DFT results

At the MACE-MPA-0 (machine-learned potential) level, the point defect P_N (next to 1 Al, 2 Ga and 1 Sc) in scandium gallium aluminum nitride (ScGa₂AlN₄) (Amm2) (1 in every 16 substituted) shows a substitution energy E_sub of 2.28 eV.
According to r²SCAN+SOC, Zn substituting for Ga in Ni2AuGa (P4/mmm) (1 in 8) (remark: doubtful: it includes the strain energy of another functional's geometry) has a substitution energy E_sub of 0.40 eV.